Within r2SCAN+rVV10, PbS in Cmcm, orthorhombic (remark: elastically unstable) is found to have a C11 of 95.0 GPa, a C12 of 7.0 GPa, a C13 of 52.1 GPa, a C22 of 57.3 GPa, a C23 of 17.8 GPa and a C33 of 92.4 GPa.